First-principles data

Mg4 N4 Ti1 (P-1) / evGW0 from r²SCAN / minimum direct band gap (evGW0): 3.29 eV
CrTiTe5 (P21/m) / r²SCAN+rVV10 / net magnetization: 0.00 μB per atom
wurtzite gallium nitride (P6_3mc), antimony replacing gallium / the study of a defect in HSE06 (with r²SCAN's lattice and size correction) / E_C − E_D (HSE06): 0.39 eV / deepest defect level from the nearest band edge (HSE06): 0.51 eV
delta-NiIn (Pm-3m), (110) slab, spin polarisation off / r²SCAN / work function φ: 4.55 eV
Gd3 In1 Mo6 O24 (P1) / r²SCAN / cell volume per atom: 13.5 Å^3/atom
Mg1 Y1 Zn1 (P-62m), (10-12) slab / r²SCAN / work function φ: 3.32 eV
Y2GeTe4 (Fd-3m) / r²SCAN+rVV10 / formation energy: -1.12 eV atom⁻¹
thortveitite-type cadmium pyroarsenate / HSE / computed E_g (direct): 4.23 eV